Calculations on V-terminated 211 MAX-type V2AlC(0001) with an Au(111) overlayer with r2SCAN+rVV10 yield a spacing of 2.19 Å.
With r2SCAN+rVV10, we obtain for Ni(111) on ZrO2(110) (polar orthorhombic hafnia structure) a spacing of 1.80 Å.